1. GaN(10-10) passivated with one NH₂ group on every outermost Ga and one H atom on every outermost N, band of the symmetric C-H stretch of CH3 bonded to Si (3 modes per cell) at the reacting site after the step N-H* + SiMe3(NMe2) → N-SiMe3* + HNMe2, 1.0 nm² supercell: r2SCAN+rVV10 (remark: not checked against measurements; the product may have lower forms) IR band intensity per simulation cell (electric field along the surface normal) 4.1 km/mol
2. the gas-phase reaction Mo(cyclo[CH2CHCHCHCHCHCH])(CO)2 + Si(CH3)(OSiH3)3 → Mo(cyclo[CH2CHCHCHCHCHCH])(Si(OSiH3)3)(CH3)(CO)2, second reactant: a molecular model of a methyl; surface modeled: a low-k organosilicate: transition-state theory with Eckart tunneling on r2SCAN-D4//ωB97X-D3(BJ) (remark: not checked against measurements) log10 of the high-pressure-limit rate constant (cm³ molecule⁻¹ s⁻¹) at 100 °C -20.9, log10 of the high-pressure-limit rate constant (cm³ molecule⁻¹ s⁻¹) at 200 °C -20.2, log10 of the high-pressure-limit rate constant (cm³ molecule⁻¹ s⁻¹) at 300 °C -19.8, log10 of the high-pressure-limit rate constant (cm³ molecule⁻¹ s⁻¹) at 400 °C -19.4
3. out-diffusion of H toward the Mo/Si-terminated t-MoSi₂(110) surface, H areal density 1.9 nm⁻², initial state: most stable site 2.15–4.3 Å deep, final state: most stable subsurface site ≤ 2.15 Å deep, no tunneling: r2SCAN+rVV10 + harmonic transition-state theory on rescaled rev-vdW-DF2 geometries and vibrations (remark: not checked against measurements) rate constant at 200 °C expressed as log₁₀(k/s⁻¹) 8.0, rate constant at 300 °C expressed as log₁₀(k/s⁻¹) 8.9, rate constant at 400 °C expressed as log₁₀(k/s⁻¹) 9.5
4. solid Mn(C13H19)(CO)2 (C13H19 has SMILES C=CCCc1c(C)c(C)c(C)[c-]1C), molecular solid, space group: P21/c, formula units per primitive cell: 4, packing: hypothetical, from the Re analog: r2SCAN+rVV10//rev-vdW-DF2 (remark: the same calculation in rev-vdW-DF2 missed its lab check on differences between like compounds) electronic sublimation energy (no vibrational corrections) 115.0 kJ/mol, Δ_subH at 298 K (approximated by static Δ_subE − 2RT) 110.0 kJ/mol
5. SiMe4 adsorbed on bare TiN(111), ending in Ti, coverage 1.08 per nm², reacted: split into SiC4H7 (on Ti) and 5 × H (on Ti), 5 C-H bonds opened: rev-vdW-DF2 (remark: the same calculation in r2SCAN+rVV10 missed its lab check; other products may be lower) reactive adsorption energy from the gas (negative if exothermic) -5.30 eV
6. (101)-oriented alpha-cristobalite SiO₂ with 4.9 Q3 Si-OH surface sites per nm², band of the O-H stretch of weakly hydrogen-bonded OH bonded to Si (the lower in wavenumber of 2 such; one mode per cell) at the reacting site before the step O-H* + RuCp2 → O-Ru(C5H5)* + CpH, 1.6 nm² supercell: DFT (PBEsol) (remark: such values missed their lab check in r2SCAN+rVV10) harmonic frequency ω 3493 cm^-1
7. hexagonal BN, boron-on-nitrogen antisite next to a silicon atom occupying a boron lattice site, at the measured lattice, charge 0, spin 1/2, about Cs symmetry, nucleus: N with 3 B at 1.43 to 1.46 Å, 2.73 Å from the atom with the most spin, mean of 2 alike: r2SCAN on HSE06 geometries ¹⁴N quadrupole coupling constant e²qQ/h 0.47 MHz, Voronoi atomic spin population ρ 0.017 electrons
8. ZnTe, vanadium atom occupying a zinc lattice site: r2SCAN+rVV10 with HSE06 band edges (remark: such peaks were too low in GaN; this method missed its lab check on levels) PL band maximum ħω_max for radiative capture of a CBM electron in charge state +1 1.29 eV
9. the reaction CH3CH2OH* → CH2CH2OH* + H* on Rh(111) precovered with 1.3 hfac per nm², 1.57 nm² cell, hfac: hexafluoroacetylacetonate: optB88-vdW//rev-vdW-DF2 (remark: the same calculation in rev-vdW-DF2 missed its lab check on clean surfaces' barriers; any barrier to entering the layer is left out) energy of the activated complex relative to the reactant in the gas phase -0.54 eV
10. Hf-site Zn near the a-HfO₂/a-In₃GaZn₂O₈ interface, within a-HfO₂, 2.5 Å beyond interface 2, first shell of 7 O: hybrid DFT (HSE06) (remark: one site in one model; this method missed its lab check) Fermi contact coupling of 17O at the atom carrying the most spin, charge state -1 -43.1 MHz
11. Al₃Ru₂ (I4/mmm), phosphorus hopping between interstitial positions, transition state (highest barrier) for (001) in-plane diffusion, P surrounded by 3 Al and 2 Ru, host Al off its lattice positions: DFT (r2SCAN) Bader charge on P -0.92 e, volume of the P atom's Bader basin 14.7 Å^3
12. the aqueous cleavage of the Si-Si bond of SiH2F-SiH3 (a cluster model of silicon) by OH⁻, 3 further explicit waters, etchant at 1 mol/L, associative path: ωB97M-V/C-PCM//B3LYP-D4 (remark: this method missed its lab check; rough, as its top isn't a saddle) log10 of the Eyring rate constant per bond (s⁻¹) at 25 °C and 1 M etchant 6.5